According to GGA-PBEsol, the (0001) surface plane of Au2InGa2 in P63/mmc (19.7 Å thin film) (remark: doubtful: it includes the strain energy of another functional's geometry) has a surface energy γ of 0.79 J m-2.

When undoped InGaO3 (β-Ga2O3 type, C2/m) is measured, the band gap is 3.3 eV (approximate). At the GGA-PBEsol level, F substituting for O (4-fold site) in hexagonal InGaO3 in P63/mmc (16.7% F) shows a calculated largest spacing between adjacent energy levels near the Fermi level of 0.830 eV and a calculated ε(lowest unoccupied) − ε(highest occupied) of 0.000 eV.

According to HSE06@PBE, a sheet of MoSSe in Cm (number of layers: 4) has a calculated E_g (direct) of 1.990 eV.

At the r²SCAN level, In2CS in P3m1 shows a calculated ε(lowest unoccupied) − ε(highest occupied) of 0.000 eV.

According to PBEsol+D3(BJ), hexagonal antiperovskite LiBa3N (remark: doubtful: it includes the strain energy of another functional's geometry) has an enthalpy of formation of -0.31 eV per atom.

At the PBE+D3 level, the (0 1 0) surface plane of AlB3N2P2 in Cm (7.6 Å thin film) shows an IP of 5.00 eV.

At the r²SCAN level, the (0 1 0) surface plane of Ti2CSi in Pmc21 (9.4 Å thin film) shows a surface energy γ of 2.27 J m-2.

According to r²SCAN, the (11-20) surface plane of Cu4Al3 in R-3m (4.0 Å thin film) has a DOS within ~0.2 eV of E_F of 0.329 states/eV per atom.

At the PBE+D3 level, the (0001) surface plane of InCu3O2 in R-3m (13.0 Å thin film) shows an IP of 4.32 eV.

According to GGA-PBE, a neutral Ru vacancy (next to 6 Ge, 6 Ru and 1 Si) in Ru4Ge3Si in R3 (32-atom cell, from the pure elements) (remark: doubtful: it includes the strain energy of another functional's geometry) has an E_f of 0.44 eV.

At the rev-vdW-DF2 level, a sheet of Ge2SbAlSe5 in P3m1 (1 layer thick) shows a mean NN distance of 2.727 Å, a z_max − z_min of the atomic positions of 13.06 Å and a unit-cell parameter a of 3.905 Å.

At the SevenNet-l3i5 (machine-learned potential) level, Li2TaNbO6 in R3 shows a C44 of 45.67 GPa, a Poisson's ratio (Voigt–Reuss–Hill average) of 0.284, a longitudinal wave velocity of the polycrystalline aggregate of 5.606 km/s, a polycrystalline shear wave velocity of 3.077 km/s and a Debye temperature Θ_D from the average sound velocity of 459.0 K.

At the r2SCAN+SOC level, the (0 1 0) surface plane of NbW in Cmmm (11.3 Å thin film) shows a DOS within ~0.2 eV of E_F of 0.762 states/eV per atom.

At the PBE+D3(BJ) level, Bi incorporated on the Te sublattice in NbMoSe2Te2 in P-6m2 (site fraction 1/8) shows a ΔE_sub of 0.52 eV.

According to GGA-PBEsol, vanadium incorporated on the Ti sublattice in AlB2-type titanium diboride (site fraction 1/8) has a DOS within ~0.4 eV of E_F of 0.183 states/eV per atom.

According to PBE+D3(BJ), Cl incorporated on the S sublattice (site 3 of 3) in TiS3 (titanium trisulphide) in P21/m (4.17% Cl-doped, under +0.75% (001) epitaxial strain) has a calculated ε(lowest unoccupied) − ε(highest occupied) of 0.000 eV.

According to PW91, the (0 1 0) surface plane of Ni2Cu3Al5 in Cm (4.0 Å thin film) (remark: doubtful: it includes the strain energy of another functional's geometry) has a surface energy γ of 1.59 J m-2.

At the r²SCAN level, FeMn in Pm-3m shows a calculated band gap E_g of 0.00 eV.

According to r²SCAN, TiGeN2O in Cm (remark: doubtful: it includes the strain energy of another functional's geometry) has an enthalpy of formation of -1.32 eV per atom.

According to SCAN, a neutral Zr vacancy (4-fold site) in Zr3GeO8 in I-42m (simulation box of 24 atoms) has a total spin magnetic moment of the cell of 4 μB and a maximum site-projected spin moment of 0.696 μB.

At the GGA-PBE level, the (11-20) surface plane of ZnSnAs2 (zinc tin diarsenide) in P3m1 (8.4 Å thin film) shows an IP of 4.94 eV.

According to GGA-PBEsol, HfSn2Se6 in C2/m (remark: doubtful: it includes the strain energy of another functional's geometry) has an enthalpy of formation of -0.67 eV per atom.

At the GGA-PBE level, the (10-10) surface plane of MgLiP in P-62m (22.7 Å thin film) shows a calculated E_g (direct) of 0.775 eV.

According to PBE+D3(BJ), a sheet of WMoS3Se in Cm (number of layers: 2) (remark: doubtful) has an IP of 5.63 eV.